First-principles data

## hydroxylated monoclinic HfO2(-111), with 2.3 terminal OH and 2.3 bridging OH per nm², Si atom (in C4H12NSi; bonded to 2 H and N, and to O of the surface) of the adsorbed product of the step O-H* + SiH2(NEt2)2 → O-SiH2(NEt2)* + HNEt2, coverage 0.76 per nm²
r²SCAN+rVV10 results
remark: the product may have lower forms
length of the shortest silicon–hydrogen bond: 1.49 Å
length of the longest silicon–hydrogen bond: 1.50 Å
bond length d(Si-N): 1.80 Å
distance from adsorbate Si to the bonded surface O atom: 1.62 Å
height above the topmost non-hydrogen atom of the adsorbate-free surface: 0.9 Å

## bare Cu(100), Si atom (in SiH3; bonded to 3 H, and to 4 Cu of the surface; one of 2 alike) of reacted Si2H6 (split into 2 × SiH3 (on Cu)), coverage 0.99 per nm²
r²SCAN+rVV10 results
remark: other products may be lower
length of the shortest silicon–hydrogen bond: 1.49 Å
length of the longest silicon–hydrogen bond: 1.62 Å
shortest adsorbate–surface Si–Cu distance: 2.39 Å
longest Si–Cu bond length to the surface: 2.44 Å
height above the topmost non-hydrogen atom of the adsorbate-free surface: 1.6 Å